Calculated properties

We ran r2SCAN on Ga$_{20}$O$_{48}$Sc$_{11}$Tc (P1, #1) and found that its average volume per atom is 10.7 Å³/atom.
When a (301)-oriented surface of Ir$_8$Ni (I4/mmm) (no spin) is calculated with r2SCAN, the surface energy γ is 2.41 J/m^2.
When a (011)-oriented surface of RuMnAs$_2$ (Pmn2$_1$) is calculated with r2SCAN (remark: on the first side of (011), next to Mn), the H$_2$O dissociated-state energy with the fragments next to each other (r2SCAN meta-GGA) is -0.05 eV.
When Hf$_2$Ge (I4/mcm) is calculated with r2SCAN+rVV10, the formation energy per atom is -0.74 eV per atom.
We ran DD-r2SCANH with spin-orbit coupling on Cs3Ca2F7 (I4/mmm) and found that its DD-r²SCANH direct–fundamental gap difference E$_g$,dir − E$_g$ is 0.07 eV.
We ran RPBE on a (110)-oriented surface of B2 RuSi (remark: on (110), nearest to Ru) and found that its dissociative adsorption barrier of gas-phase H$_2$ (RPBE) is 0.16 eV.
We ran HSE06+D3 on ordered Hg$_{0.8}$Cd$_{0.2}$Se (I$\bar{4}$m2) and found that its computed electronic band gap is 0.18 eV.
When a (0001)-oriented surface of ZnRh$_3$Ca$_2$ (R$\bar{3}$m) is calculated with RPBE, the adsorption energy of intact N$_2$ (RPBE) is -0.56 eV.
We ran r2SCAN on SrAl2SiO3N2 (P212121) and found that its mass density is 3.63 g/cc, its decomposition energy (negative if stable) is 3 meV per atom and its cohesive energy (E$_{coh}$) is 6.08 eV per atom. Experiment gives it a density of 3.701 g/cm³ (orthorhombic, calculated from lattice parameters).
When paraelectric NbLiO$_3$ (R$\bar{3}$c) is calculated with r2SCAN, the shear modulus G is 103 GPa and the modulus of elasticity is 253 GPa. Experiment gives NbLiO3 (R3c) a shear modulus of 68 GPa and a Young's modulus of 170 GPa.
We ran r2SCAN on a (001)-oriented surface of BiTi$_3$Te (P2$_1$/m) and found that its E$_{vac}$ − E$_F$ is 3.74 eV.
We ran r2SCAN on a (001)-oriented surface of TaCuNa$_2$Se$_4$ (C2/c) and found that its surface energy γ is 0.13 J/m^2.
When a (110)-oriented surface of Bi$_2$NiTi$_4$ (I4/mcm) is calculated with RPBE, the adsorption energy of intact H$_2$O (RPBE) is -0.32 eV.
When Ca$_2$TlCl$_5$ (P2$_1$/c) is calculated with r2SCAN+rVV10, the total magnetic moment per atom is 0.00 μB/atom.
When Cd$_2$SrAs$_2$ (P$\bar{3}$m1) is calculated with an optimally tuned hybrid with spin-orbit coupling, the computed electronic band gap is 0.77 eV.
We ran r2SCAN+rVV10, without spin-orbit coupling, over all directions on tetragonal WBaO$_4$ and found that its average electron effective mass is 2.41 m₀.